First-principles data

Formula; Space group; Functional; Electron effective mass [m_e]
K2TlPdF6; C2/m; DFT (r2SCAN); 2.30
SrZnHf2N4; Cmcm; DFT (r2SCAN); 0.56
CsK2CuS2; Pnnm; r²SCAN+rVV10; 0.52
ordered LiIn0.5Al0.5F3; Imm2; DFT (r2SCAN); 1.10